Simulation summary

Formula; Theory; Remark; Bond-breaking enthalpy at 298 K [kJ/mol]
gas-phase reaction Hf(NMe2)3(NEtMe) → Hf(NMe2)2(NEtMe) + NMe2; ωB97M(2)//PBE0-D3(BJ); not checked against measurements; 402.7